crystal & symmetry & experiment & functional & result \\
\hline
FeZrF$_{6}$ & P$\bar{1}$, no. 2 & - & r²SCAN+U & calculated direct gap E$_{g}$^dir 3.25 eV \\
ZnGaSi$_{2}$P$_{4}$ & C2, no. 5 & - & r²SCAN+rVV10 & calculated direct gap E$_{g}$^dir 1.28 eV \\
CuFeO$_{2}$ & P4$_{2}$/mmc, no. 131 & CuFeO2 (delafossite, R-3m): density 5.503 g/cm³ (calculated from lattice constants, X-ray cell) & HSE & calculated direct gap E$_{g}$^dir 2.50 eV; density ρ 4.40 g/cm3; energy above the lowest-energy combination of other phases 63 meV atom⁻¹ \\
B14Se5 & Cmcm & - & HSE & calculated direct gap E$_{g}$^dir 3.05 eV; calculated energy gap including spin-orbit interaction 2.86 eV \\